Task: estimate the r²SCAN result for Hf2KLaO6 (space group Pmm2).
Answer: volume 13.9 Å³/atom

Experimentally, CdTe (zincblende, F-43m) has a density of 5.87 g/cm³.
Task: estimate the GGA-PBE result for CdTe (space group P6_3/mmc).
Answer: density 6.834 g/cm³, mean distance to the nearest neighbour 3.078 Å, lattice constant a 4.339 Å, lattice constant c 7.155 Å and mean distance from the Cd site to its 8 nearest neighbours 3.203 Å

Q: What does r²SCAN give for rock-salt CoH?
A: The volume is 6.3 Å³/atom.

Q: What does GGA-PBEsol give for HfO2 (space group P4_2/nmc) (+3% equibiaxial strain in (001), other strain components zero)?
A: The energy relative to the unstrained cell is 35.69 meV/atom and the mean in-plane stress, positive in tension is 17.03 GPa.

Q: What does SevenNet-l3i5 (machine-learned potential) give for CNTh (space group C2/m) (+2% equibiaxial strain in (100), other strain components zero)?
A: The energy relative to the unstrained cell is 9.352 meV/atom and the mean in-plane stress, positive in tension is 4.097 GPa.

Q: What does LDA give for NiW (space group P4/mmm) (under biaxial strain of -1.6% in the (001) plane)?
A: The lowest optical phonon at the zone centre (negative if imaginary) is 185.3 cm⁻¹.

Task: estimate the MACE-MPA-0 (machine-learned potential) result for a free-standing 2D crystal of SeTeV (remark: without LO-TO splitting).
Answer: top optical phonon 276 cm-1

Task: estimate the r²SCAN+rVV10 result for Ru3Ir (space group Imm2) (-1.6% biaxial strain in the (100) plane).
Answer: calculated band gap 0.00 eV